First-principles data

bare Ru(0001), surface Ru atom (bonded to 9 Ru, and to P of the adsorbate; 0.1 Å above the adsorbate-free surface's top heavy atom) beside intact adsorbed PH3, coverage 0.99 per nm²
functional: r²SCAN on r²SCAN+rVV10 geometries
remark: at best metastable, as a reacted form is lower
initial-state Bader charge of Ru (no core hole): -0.11 e
atoms-in-molecules (AIM) charge on Ru with the core vacancy present and its charge counted: -0.40 e

bare, unpassivated (110) RuAl, surface Ru atom (bonded to 6 Al and 4 Ru, and to C of the adsorbate; 0.1 Å above the adsorbate-free surface's top heavy atom; one of 2 alike) beside reacted Cr(CO)6 (split into C5CrO5 (on Al and Ru) and CO (on Al and Ru)), adsorption density 1.00 nm⁻²
functional: r²SCAN on r²SCAN+rVV10 geometries
remark: other products may be lower
initial-state Bader charge of Ru (no core hole): -1.51 e
atoms-in-molecules (AIM) charge on Ru with the core vacancy present and its charge counted: -1.38 e
initial-state ΔBE(Ru 3d5/2) range across like atoms (max − min): 0.14 eV

MoC [#187], Ru_{Mo}
functional: r2SCAN
partial charge on ruthenium from Bader analysis: 0.58 e
μ(Ru): 0.0 μB
relaxation volume: -1.5 Å³
shortest Ru-C interatomic distance: 2.18 Å
shortest Ru-Mo interatomic distance: 2.81 Å

one Ru atom on free-standing monolayer 1H-MoS2 with two neighbouring empty S columns, where it lands
functional: r²SCAN+rVV10
Bader partial charge of ruthenium: 0.04 e
Hirshfeld spin moment of Ru: 1.79 μB
total magnetic moment: 2 μB
nearest-neighbor Ru–Mo distance: 2.45 Å
nearest-neighbor Ru–S distance: 2.51 Å